Calculated properties

crystal  case  functional  remark  DOS(EF) of cation plane 7 [per eV per cation]  DOS(EF) of cation plane 8 [per eV per cation]
wurtzite-phase Al0.67Sc0.33N(0001) layer between two molybdenum (110) contacts held at the same potential  8 cation planes thick, ordered alloy with zigzag chains of the rarer cation, bcc Mo strained to fit the film, single domain, with Ga in place of all the outermost cations at its top interface, polarized away from the top interface, planes counted from the interface that the polarization points away from  r²SCAN+rVV10  not checked against measurements; an interface reacted  0.011  0.054
short-circuited Mo(110)/HfO2(001)/Mo(110) capacitor with a polar Pca2_1 film  8 cation planes thick, bcc Mo strained to fit the film, abrupt single-domain model, polarization counted from cubic fluorite, with 1/2 H added for each outermost cation at its top interface, polarized away from the top interface, planes counted from the interface that the polarization points away from  r²SCAN+rVV10  not checked against measurements  0.0073  0.18
shorted capacitor of wurtzite Al0.67Sc0.33N (0001) on Al(111) and under Ru(0001)  8 cation planes thick, ordered alloy with zigzag chains of the rarer cation, fcc Al and hcp Ru strained to fit the film, abrupt single-domain model, polarized away from the top interface, planes counted from the interface that the polarization points away from  r²SCAN+rVV10  not checked against measurements  0.0059  0.044
(001)-oriented polar orthorhombic Hf0.5Zr0.5O2 (space group Pca2_1) between short-circuited oxygen-terminated IrO2(100) electrodes  8 cation planes thick, ordered alloy, rutile IrO2 strained to fit the film, abrupt single-domain model, polarization counted from cubic fluorite, with 1/2 O added for each outermost cation at its top interface, polarized toward the top interface, planes counted from the interface that the polarization points away from  r²SCAN+rVV10  not checked against measurements; an electrode reconstructed  0.0038  0.042